[harmonic transition-state theory on optB88-vdW//rev-vdW-DF2] the reaction CHCF* → CCF* + H* on Ir(100) (remark: the same calculation in rev-vdW-DF2 missed its lab check on barriers): 200 °C forward rate constant, log10(k/s⁻¹) = 1.7, 300 °C forward rate constant, log10(k/s⁻¹) = 3.7, 400 °C forward rate constant, log10(k/s⁻¹) = 5.2, log10 of the reverse reaction rate per site in s⁻¹ at unit coverages and 300 °C = 6.9, log10 γ at 300 °C, γ = reaction probability per gas-surface collision = 0.0
[harmonic transition-state theory on r2SCAN+rVV10//rev-vdW-DF2] the reaction Mo(CH2CHCHCH2)3* → Mo(CH2CHCHCH2)2* + CH2CHCHCH2* on Mo(110) precovered with 11.4 H per nm², 1.75 nm² cell (remark: the same calculation in rev-vdW-DF2 missed its lab check on clean surfaces' barriers; the barrier may be far too high, as the path may not begin at the reactant's lowest pose; may be too fast, as any rise to the separated fragments isn't counted): 200 °C forward rate constant, log10(k/s⁻¹) = -3.2, 300 °C forward rate constant, log10(k/s⁻¹) = -0.2, 400 °C forward rate constant, log10(k/s⁻¹) = 1.9, common logarithm of the reaction probability per surface collision from the gas phase at 300 °C, layer blocking not included = 0.0
[harmonic transition-state theory on RPBE//rev-vdW-DF2] the reaction RuO(cymene)* → RuO* + cymene* on Ru(10-11), cymene: p-cymene (remark: an adsorbate's ring lies on the surface, and has nearly left its metal; the barrier may be far too high, as the path may not begin at the reactant's lowest pose): 200 °C forward rate constant, log10(k/s⁻¹) = 5.5, 300 °C forward rate constant, log10(k/s⁻¹) = 6.8, 400 °C forward rate constant, log10(k/s⁻¹) = 7.8
[harmonic transition-state theory on optB88-vdW//rev-vdW-DF2] CH3CH2I* → CH2CH2I* + H* on EtCp-precovered Rh(111) (1.9 EtCp/nm²), simulation cell of 1.57 nm² in the surface plane (remark: the same calculation in rev-vdW-DF2 missed its lab check on clean surfaces' barriers; the barrier may be too high, as the path starts above the reactants' lowest state; only an estimate, as no saddle converged; may be too fast, as any rise to the separated fragments isn't counted; a reactant or product has no intact minimum; further bonds break past the saddle): 200 °C forward rate constant, log10(k/s⁻¹) = 2.2, 300 °C forward rate constant, log10(k/s⁻¹) = 4.0, 400 °C forward rate constant, log10(k/s⁻¹) = 5.3